compound	symmetry	system	functional	remark	result
beta-Si3N4	P63/m	substitutional Ir on the Si site, energetically preferred configuration in each charge state	DD-r2SCAN	not checked against measurements	relaxation volume (charge state +1, electron reservoir at the VBM) 5.7 Å3; relaxation volume ΔV_rel of the +1 charge state, Fermi energy at the conduction band edge 8.0 Å3; gradient of formation energy against tensile biaxial strain, (001) plane, charge +1, p-type limit (EF at VBM) -105 meV/%; dE_f/dε for uniaxial stress ∥ [100] (ε > 0 in tension, q = +1, EF = E_VBM, min. over orientations) -96 meV/%; max ∂E_form/∂ε for [100] uniaxial stress, tension positive, maximum taken over orientations, charge state q = +1, εF = VBM 29 meV/%
wurtzite GaN	-	Cu at an interstitial site, energetically preferred configuration in each charge state	HSE06	not checked against measurements	relaxation volume (charge state +1, electron reservoir at the VBM) 10.9 Å3; relaxation volume ΔV_rel of the +1 charge state, Fermi energy at the conduction band edge 17.0 Å3; gradient of formation energy against tensile biaxial strain, (001) plane, charge +1, p-type limit (EF at VBM) -239 meV/%; linear coefficient of E_f(ε) for uniaxial stress in the [100] direction, ε > 0 in tension, charge state +1, εF at the VBM -81 meV/%
monoclinic HfO2	P21/c	Si on Hf's site next to interstitial N, in its lowest form at each charge	HSE06	not checked against measurements	relaxation volume (charge state +2, electron reservoir at the VBM) 5.9 Å3; relaxation volume ΔV_rel of the +2 charge state, Fermi energy at the conduction band edge 6.1 Å3
4H-SiC	P63mc	Al on Si's site next to a vacancy of Si, in the lowest form on its migration path	r2SCAN	a rival form or path lies close; the pair may not be bound; not checked against measurements	relaxation volume (charge state -1, electron reservoir at the VBM) -5.2 Å3; relaxation volume ΔV_rel of the -1 charge state, Fermi energy at the conduction band edge -5.6 Å3